Fe2NbSb (Fm-3m)
functional: r2SCAN+rVV10
energy of formation: 0.0 eV/atom

Co2Fe4MgLi4SiAs5 (Cmm2)
functional: DFT-r2SCAN
energy of formation: -0.3 eV/atom